Simulation summary

When a hafnium atom occupying a titanium lattice site (site 1 of 2) in SrTi₄O₈ (space group R-3m, No. 166) (1 out of 8) is calculated with hybrid DFT (HSE06), the N(E) within ~0.4 eV of EF is 0.308 states/eV per atom. We ran r2SCAN+rVV10 on a neutral Ag vacancy in AgIn2 (space group Fm-3m) (24-atom cell) (remark: doubtful) and found that its N(E) within ~0.4 eV of EF is 0.343 states/eV per atom. When LaHf₂Pd₉ (space group P4/mmm, No. 123) is calculated with DFT (PBEsol), the N(E) within ~0.4 eV of EF is 0.130 states/eV per atom. When Zn substituting for Ga in Zr4GaSb (space group P4/mcc) (1 in 4) is calculated with hybrid DFT (HSE06), the N(E) within ~0.4 eV of EF is 0.560 states/eV per atom. When IrRhPt₄Al₈ (space group P2/m, No. 10) is calculated with vdW-DF-C09, the N(E) within ~0.4 eV of EF is 0.165 states/eV per atom. We ran OFR2 on a platinum atom occupying a gold lattice site (6-fold site) in Ni₂AuIn₂ (space group P3m1, No. 156) (1 out of 6) and found that its N(E) within ~0.4 eV of EF is 0.592 states/eV per atom. We ran DFT (PBEsol) on Cu₂InGa₃Te₈ (space group F222, No. 22) and found that its N(E) within ~0.4 eV of EF is 0.486 states/eV per atom and its E_mix (ref. CuGa₂Te₄ and CuIn₂Te₄, both P-42m) is 4.803 meV/atom. We ran SCAN+rVV10 on neutral antisite zinc on the platinum sublattice (site 3 of 4) in Pt₉ZnSn₂ (space group P4/mmm, No. 123) (supercell of 24 atoms) and found that its N(E) within ~0.4 eV of EF is 0.386 states/eV per atom. When Ta2TiNb3Pt2 (space group C2) is calculated with DFT (LDA), the N(E) within ~0.4 eV of EF is 0.896 states/eV per atom. When MnFe₂Pt₂Ni₅ (space group P4mm, No. 99) is calculated with DFT (PBEsol), the N(E) within ~0.4 eV of EF is 1.230 states/eV per atom, the spin polarization ratio near the Fermi energy is -25.95 % and the largest atomic spin magnetic moment is 3.236 μ_B. We ran r2SCAN+D3(BJ)-ATM on a neutral Te vacancy in VPt2Se4Te2 (space group C2/m) (27-atom cell) and found that its N(E) within ~0.4 eV of EF is 0.429 states/eV per atom, its spin polarization ratio near the Fermi energy is 35.00 %, its cell spin magnetic moment is 5.011 μ_B and its largest atomic spin magnetic moment is 1.805 μ_B. When Zr₃Ta₄C₇ (space group Cm, No. 8) is calculated with r2SCAN+SOC, the N(E) within ~0.4 eV of EF is 0.259 states/eV per atom.